Simulation summary

CuAg7O4 (R-3m), neutral Cu self-interstitial (Cu_i), 24-atom supercell by DFT-PBEsol → largest host-atom relaxation distance 1.101 Å
MoSi2-type FeAl2, neutral C in an interstitial position (C_i), 27-atom supercell by DFT-PBEsol → largest host-atom relaxation distance 0.385 Å
hcp Hf (P6_3/mmc), neutral B in an interstitial position (B_i), 36-atom supercell by DFT-PBE → largest host-atom relaxation distance 0.086 Å
PdPtTe2 (P-3m1), neutral N interstitial, 36-atom cell by DFT-PBEsol → largest host-atom relaxation distance 0.686 Å